DFT results

Task: estimate the r2SCAN result for the (010) surface of ZrMnGe (Pnma) (7.4 Å film).
Answer: near-Fermi-level density of states (DOS, window half-width ≈ 0.2 eV) 0.665 states/eV per atom, spin polarization near E<sub>F</sub> -10.74 % and largest local spin magnetic moment μ<sub>spin</sub> 3.769 μB